Simulation summary

monoclinic C20H8N2S4 (P2_1), under an applied pressure of 1.5 GPa / r2SCAN+D3(BJ) (remark: without LO-TO splitting) / highest zone-center phonon frequency 3268 cm⁻¹
rhombohedral In3Al4AsBi6 (R3m) / PET-OMAD-S (machine-learned potential) (remark: without LO-TO splitting) / highest zone-center phonon frequency 294 cm⁻¹
rhombohedral ordered Mg0.2Cd0.8Se0.4Te0.6 (R3m) / MACE-MPA-0 (machine-learned potential) (remark: without LO-TO splitting) / highest zone-center phonon frequency 248 cm⁻¹
Ca2CdSeO6 (Fm-3m) / SevenNet-0 (machine-learned potential) (remark: without LO-TO splitting) / highest zone-center phonon frequency 753 cm⁻¹
rhombohedral Cu3Ag2 (R-3m) / HSE06 (remark: without LO-TO splitting) / highest zone-center phonon frequency 221 cm⁻¹
tetragonal Ru2BaAsP (I4mm) / PBEsol (remark: without LO-TO splitting) / highest zone-center phonon frequency 372 cm⁻¹
Mg2ScPd3 (P4/mmm) / BEEF-vdW (remark: without LO-TO splitting) / highest zone-center phonon frequency 285 cm⁻¹
U3Si (I4/mmm) / MACE-MPA-0 (machine-learned potential) (remark: without LO-TO splitting) / highest zone-center phonon frequency 264 cm⁻¹
cubic CdRuBa2O6 (Fm-3m) / PBEsol (remark: without LO-TO splitting) / highest zone-center phonon frequency 749 cm⁻¹
triclinic C10H8N2S (P-1) / r2SCAN+D3(BJ) (remark: without LO-TO splitting) / highest zone-center phonon frequency 3217 cm⁻¹
monoclinic C2H4Sb4 (Cc) / PET-MAD-S 1.6+D3(BJ) (machine-learned potential) (remark: without LO-TO splitting) / highest zone-center phonon frequency 3051 cm⁻¹
orthorhombic Pt8MoTa (Cmmm) / PET-OMAD-S (machine-learned potential) (remark: without LO-TO splitting) / highest zone-center phonon frequency 224 cm⁻¹
trigonal Nb3Ti3CN5 (P3m1) / MACE-MPA-0 (machine-learned potential) (remark: without LO-TO splitting) / highest zone-center phonon frequency 626 cm⁻¹
monoclinic GaInNAs (Pm) / PET-MAD-S 1.6 (machine-learned potential) (remark: without LO-TO splitting) / highest zone-center phonon frequency 580 cm⁻¹
orthorhombic InAg2Cl5 (Cmcm) / SevenNet-0 (machine-learned potential) (remark: without LO-TO splitting) / highest zone-center phonon frequency 278 cm⁻¹
monoclinic AlGa2Ni6 (C2/m) / MACE-MPA-0 (machine-learned potential) (remark: without LO-TO splitting) / highest zone-center phonon frequency 296 cm⁻¹
trigonal AlGa4BAs6 (P3m1) / PBEsol (remark: without LO-TO splitting) / highest zone-center phonon frequency 621 cm⁻¹
tetragonal AgPd6Pt (P4/mmm) / EAM (force field) (remark: without LO-TO splitting) / highest zone-center phonon frequency 208 cm⁻¹
monoclinic Al4Cu2W3 (C2/m) / PET-OMAD-S (machine-learned potential) (remark: without LO-TO splitting) / highest zone-center phonon frequency 417 cm⁻¹
Cs2CdSi (Cmcm) / PBEsol (remark: without LO-TO splitting) / highest zone-center phonon frequency 294 cm⁻¹
monoclinic Ni3Ge4 (C2/m) / MACE-MPA-0 (machine-learned potential) (remark: without LO-TO splitting) / highest zone-center phonon frequency 268 cm⁻¹
CoNi2Ge (P4/mmm) / LDA (remark: without LO-TO splitting) / highest zone-center phonon frequency 313 cm⁻¹
orthorhombic CdAg2CsF5 (Immm) / PET-MAD-S 1.6 (machine-learned potential) (remark: without LO-TO splitting) / highest zone-center phonon frequency 460 cm⁻¹
orthorhombic Sr2B2O5 (Immm) / MACE-MPA-0 (machine-learned potential) (remark: without LO-TO splitting) / highest zone-center phonon frequency 1299 cm⁻¹